Computed values

We ran RPBE on r²SCAN geometries on Mg at an Ta site in a-Ta40W35Si25 (averaged over the different sites) (remark: not checked against measurements; a learned potential made the glass; only 1 site gave a value; sites were chosen for an easy hop of the host's atom) and found that its defect-pair binding energy with a neighbouring V_Ta (positive: attractive, negative: repulsive) is 0.29 eV, its jump barrier into an adjacent tantalum vacancy is 0.15 eV and its vacancy-hop activation energy relative to Ta self-diffusion (migration barrier difference minus binding energy) is -1.39 eV.